crystal; symmetry; method; volume [Å³/atom]
Bi2InO4Cl; P4/mmm; r2SCAN+rVV10; 15.9
Ba₃Co₂H₁₂; P3̄m1, No. 164; PBE; 12.6
LaPtAl; Pnma; r²SCAN; 21.8
PbLa₂I₂; R3̄m, No. 166; rev-vdW-DF2; 40.1
lanthanum monochloride (LaCl); Fm3̄m, No. 225; PBE; 25.1
CrAlSi; P3₂12, No. 153; r²SCAN; 12.7
BeP₂O₄F₄; I4̄, No. 82; r2SCAN+rVV10; 25.4
MnTaO₄; P1̄, No. 2; r2SCAN+U; 11.1